DFT results

According to r2SCAN+U, CuCrF5 (C2/c) has a me* of 2.80 m_0.

At the r2SCAN level, tetragonal CuPS₃ (P4₂/mnm) shows a me* of 3.60 m_0.

At the r2SCAN level, orthorhombic TlClO₄ (Pnma) shows a me* of 0.73 m_0.

According to r2SCAN+U, triclinic MgMn₅Cr(PO₄)₆ (P1) has a me* of 16.00 m_0.

At the r2SCAN level, ZnTiSiO5 (Cc) shows a me* of 2.70 m_0.

According to r2SCAN+rVV10, Cs3PrPm2S6 (C2/m) has a me* of 0.50 m_0.

According to r2SCAN+U, La2CrSbO7 (Imma) has a me* of 0.84 m_0.

According to r2SCAN, CaCuO2 (Cmmm) has a me* of 1.60 m_0.

At the r2SCAN+U+rVV10 level, Ni(NH3)4(NO2)2 (C2/m) shows a me* of 6.20 m_0.

At the r2SCAN level, orthorhombic CaY₂Ge₄O₁₂ (Cmme) shows a me* of 0.45 m_0.

At the r2SCAN level, monoclinic Tl₂Ta₂(HP₅O₁₆)(PO₄)₂ (P2₁/m) shows a me* of 2.30 m_0.

According to r2SCAN+rVV10, C16H15CdClN2O2S (P-1) has a me* of 8.60 m_0.